We ran PBE on the (100) facet of Au3In (Pmmn) (slab thickness = 9.4 Å) and found that its density of states within about 0.2 eV of the Fermi level is 0.400 states/eV per atom.
When the (100) facet of Sc4InN5 (C2/m) (slab thickness = 13.8 Å) is calculated with PBE (remark: doubtful: it includes the strain energy of another functional's geometry), the surface energy is 3.28 J/m².